DFT results

Q: What does DFT-r2SCAN give for Cs3RbPb4Br12 (space group Pm)?
A: The mean distance from Cs to its 9 nearest neighbours is 3.768 Å and the mean distance from Rb to its 9 nearest neighbours is 3.673 Å.